DFT results

Calculations on neutral interstitial barium (Ba_{i}) in CuBaAs (space group P213, #198) (relative to the pure elements, supercell of 24 atoms) with MACE-MPA-0 (machine-learned potential) yield a defect formation energy of 3.3 eV.